{"compound": "Y₄InTe₃", "space_group": "Pm-3m, No. 221", "method": "r2SCAN+rVV10", "shear modulus [GPa]": 33, "Young's modulus [GPa]": 85}
{"compound": "Y2CoRu3", "space_group": "R-3m", "method": "DFT-r2SCAN", "density [g/cm³]": 8.72, "energy above competing phases [meV/atom]": 12, "cohesive energy [eV/atom]": 5.57, "states at Fermi level [per eV per atom]": 0.66}
{"compound": "ZnIn₂SnP₄", "space_group": "I-4, No. 82", "system": "(102)-oriented surface", "method": "r2SCAN+rVV10", "semilocal ionisation energy [eV]": 5.36, "semilocal electron affinity [eV]": 4.26}
{"compound": "Sc₄CSb₂", "space_group": "I4/mmm, No. 139", "method": "r2SCAN+rVV10", "shear modulus [GPa]": 48, "Young's modulus [GPa]": 122}
{"compound": "tetradymite-type Hf2PTe2", "space_group": "R-3m", "method": "r2SCAN+D4", "exfoliation energy [meV/Å²]": 16.46}
{"compound": "SrSi₂O₅", "space_group": "P-1, No. 2", "system": "face: (2 1 1)", "method": "r2SCAN+rVV10", "remark": "with most of the surface rearranged", "share of the equilibrium shape on {211} [%]": 17}
{"compound": "Ta₈Zn", "space_group": "I4/mmm, No. 139", "system": "(301)-oriented surface", "method": "DFT-r2SCAN", "work function [eV]": 4.76}
{"compound": "Ni7B3", "space_group": "P63mc", "system": "interstitial Zn", "method": "DFT-r2SCAN", "change of the cell's net moment with one Zn atom added [μB]": 0.00}